Simulation summary

| Crystal | Symmetry | Case | Functional | Remark | Result |
|---|---|---|---|---|---|
| hydroxylated (0001)-oriented wurtzite ZnO surface with 5.6 × 10¹⁴ bridging OH/cm² | - | band of the antisymmetric deformation of CH3 bonded to Si (6 modes per cell) at the reacting site after the step O-H* + SiMe3(NMe2) → O-SiMe3* + HNMe2, 1.1 nm² surface cell | PBEsol | not checked against measurements; the slab has an unscreened polarization field; the product may have lower forms; rough, from few k-points | per-cell infrared absorption intensity summed over x and y in the surface plane 12 km/mol |
| low-density a-InGaZnO₄ (ρ = 5.53 g/cm³) | - | Zn atom (bonded to 4 O; 3.42 Å from the defect) at an O vacancy (charge 0; the missing O was bonded to 2 In and 1 Zn; nearest metals In at 1.6 Å, In at 1.9 Å, Zn at 3.4 Å, Zn at 3.4 Å and Zn at 3.5 Å) | r²SCAN | not checked against measurements; a learned potential made the glass; with the core hole its sign may differ | initial-state Zn 1s core-level binding energy shift relative to the Zn average in the defect-free film 0.33 eV; defect-induced initial-state shift in the Zn 1s binding energy of the same atom 0.65 eV |
| clean Si0.5Ge0.5(001)-2×1, strained to the lattice of Si (−2.0%) | - | reaction SiH4(g) → SiH3* + H* (dissociative adsorption; SiH3 goes to the Si atom and H to the Ge atom) at the two atoms of one dimer (bare Si and bare Ge), 2.36 nm² cell | r²SCAN+rVV10 | not checked against measurements; one random arrangement of the alloy | adsorption energy prior to reaction, negative for binding -0.35 eV; reaction energy from separated reactants to product -1.89 eV |
| hydroxylated monoclinic HfO₂(001), with 7.6 bridging OH per nm², after replacing 3.8 OH per nm² by Cl | - | reaction OH(surface) + HCl(g) → Cl(surface) + H2O(g), 1.05 nm² supercell | HSE06//r²SCAN+rVV10 | not checked against measurements | mean differential reaction energy over the range from zero to this coverage -0.02 eV; mean ΔE_rxn from 1.9 nm⁻² up to this coverage 0.05 eV |
| initially bare MgO(100), after adsorbing 2.8 HBr per nm² | - | 1.41 nm² cell | RPBE//r²SCAN+rVV10 | a rebuilt layer, which a real surface needn't reach | ΔE_vac vs. the unmodified surface (referenced to the potential deep in the slab) 1.88 eV |
| Ga₂O₃ (amorphous) | - | Ga atom (neighbours O at 1.82, 1.83, 1.84 and 1.96 Å; nearest metal Ga at 2.79 Å; 2.94 Å from the defect) at interstitial H (charge 0; as unbonded H; nearest metals Ga at 2.4 Å, Ga at 2.7 Å, Ga at 2.8 Å, Ga at 2.9 Å and Ga at 3.0 Å) | HSE06 on r²SCAN geometries | a learned potential made the glass; this form is never the stable one in HSE06 | site-projected s spin magnetisation (PAW sphere) -0.001 electrons; p-orbital spin population in the atom's PAW sphere -0.001 electrons; spin-up minus spin-down d occupation in the atom's PAW sphere 0.000 electrons |
| HfO₂ on Al₂O₃ (both amorphous) | - | O atom (bonded to 1 Al at 1.81 Å and 4 Hf at 2.06 to 2.71 Å; 2.3 Å from the defect's centre; 0.5 Å into the amorphous HfO2 from the interface) at an O vacancy (charge -1; spin moment 1 μB; 1.7 Å into the amorphous HfO2 from the interface) in a stack | r²SCAN ΔSCF on HSE06 geometries | atoms' shifts narrowly missed their lab check; one small model of the interface; the mean of any spin-split line; includes a wider rearrangement of the stack | O 1s BE shift vs. the same atom without the defect -0.22 eV |
| (101)-oriented SiO₂ in the alpha-cristobalite phase with 4.9 surface F atoms per nm² | - | etch step (*O)SiF3 + HF(g) + HF(g) → *OH + HF(g) + SiF4(g) (HF breaking the last Si-O back bond, with a second HF as the proton's relay; once the site has reacted with 2 HF), cell area 1.63 nm² | r²SCAN+rVV10 | a lower adsorbed state, with the proton already passed, may exist | ZPE correction to the activation energy from the adsorbed state -0.10 eV; vibrational zero-point term in the energy of co-adsorption of both unreacted molecules 0.18 eV |
| self-trapped-hole peroxide center with net charge +2 in amorphous In-Zn mixed oxide ([In]:[Zn] = 2:1) | - | charge +2, as a peroxide ion, with O bonded to In at 2.17 Å, Zn at 2.41 Å, and O bonded to Zn at 2.01 Å, In at 2.23 Å, In at 2.47 Å | r²SCAN | a learned potential made the glass; the holes would rather be in the valence band | d(O–O) 1.494 Å; highest harmonic wavenumber of the defect with the host atoms frozen 844 cm-1; mean Bader charge on those oxygen atoms -0.72 e |
| amorphous phase of Ta₂O₅ | - | one H2O molecule, in the ring of 7 Ta and 7 O forming one cell's limiting constriction, whose centre lies 1.98 Å from the nearest atom of the undistorted network, shortest contact 1.80 Å for H···O | PBE0-D3(BJ) on r²SCAN+rVV10 geometries | not checked against measurements; a learned potential made the glass; bonds of the glass change; for the intact gas, which may also react with the glass; one of the path's saddles is unconfirmed, so the barrier may be too low; a lower path may be missing | permeation barrier (highest point on the lowest-barrier path through the glass, relative to the free gas) 0.98 eV; bottleneck energy of the easiest diffusion path through the glass, relative to the most stable site 1.87 eV |
| bare molybdenum(110) | - | reaction C3H10NSi* + H2 → C3H11NSi + H* at a full inhibitor layer of hexamethyldisilazane (bound by SiMe3(NHSiMe3) → SiC3H10N* + SiC3H9*; 1.3 per nm²), A = 1.54 nm², P = 10 Pa | transition-state theory on rev-vdW-DF2//r²SCAN+rVV10 | r2SCAN+rVV10 missed its lab check on layers' densities and losses | Arrhenius activation energy for product desorption into the gas phase at 250 °C 1.07 eV; log10(k_des/s⁻¹) of the gaseous product at 250 °C 7.7 |
| substrate-free Hf₀.₅Zr₀.₅O₂ film 5 cation layers thick, cut parallel to the (100) plane of the non-polar Pbcn crystal | - | indices in the a, b, c = 4.9, 5.7, 5.2 Å setting, Hf/Zr alternating plane by plane, adsorbate-free | LDA on r²SCAN+rVV10 geometries | not checked against measurements | surface energy σ (mean of both faces) 2.06 J m⁻²; energy difference E − E_m (m: bulk monoclinic P21/c phase) 956.4 meV per cation; polymorph energy of the bulk from which the slab was cut, measured from the monoclinic (P21/c) bulk 194.4 meV per cation; absolute vacuum-level difference between the two surfaces 0.00 eV |
| monoclinic ZrO2 | P21/c | interstitial Mo | DD-RSH-CAM | a lower state may be missing; this method missed its lab check on levels | zero-phonon line for hole capture in charge state +2 3.49 eV; Franck–Condon shift for hole capture at charge +2 1.47 eV; mean phonon energy ħω for hole capture at q = +2 49 meV; classical activation barrier to radiationless hole capture at a centre of charge +2 0.70 eV; PL peak position for radiative hole capture by the +2 charge state 2.02 eV; emission linewidth at 300 K for hole capture by the +2 charge state 0.73 eV |
| amorphous In-Zn oxide (In:Zn = 1:5) | - | H atom (neighbours Zn at 1.66 Å (which has 3 O), Zn at 1.73 Å (3 O); nearest O at 2.65 and 2.75 Å) at an O vacancy holding one H (charge -1; as H on metal; the missing O was bonded to 1 In and 3 Zn; nearest metals Zn at 1.8 Å, Zn at 2.2 Å, In at 2.3 Å, Zn at 2.5 Å and Zn at 3.1 Å) | LAK on r²SCAN geometries | such values missed their lab check, which had only other elements; a learned potential made the glass; it may ionize in a larger cell; metals trap two of the electrons, and in HSE06 such forms are almost never as stable as charge +1 | electric quadrupole coupling constant C_Q of the ²H nucleus 0.069 MHz; quadrupolar asymmetry parameter η_Q 0.21 |
| dissociative attachment process e + InFCl₂ → Cl⁻ + InFCl in the gas phase | - | - | ωB97M-V//ωB97X-D3(BJ) | not checked against measurements | 0 K thermochemical threshold energy 0.07 eV |
| beta-SiC | - | nearest-neighbor O_C–Va_C pair, lowest-energy structure taken separately for each charge | HSE06 | not checked against measurements | defect level E(+2/+1) − E_v, hydrostatic strain with ΔV/V₀ = -1.5% 1.370 eV; defect level E(+2/+1) − E_v, hydrostatic strain with ΔV/V₀ = +1.5% 1.396 eV; charge transition level ε(+2/+1) relative to the VBM at -2% biaxial strain in the (001) plane, most favorable defect orientation 1.305 eV; charge transition level ε(+2/+1) relative to the VBM at +2% biaxial strain in the (001) plane, most favorable defect orientation 1.242 eV; ε(+2/+1) − E_VBM for the lowest-energy orientation under [110] uniaxial stress at -1% strain 1.274 eV; ε(+2/+1) − E_VBM for the lowest-energy orientation under [110] uniaxial stress at +1% strain 1.363 eV |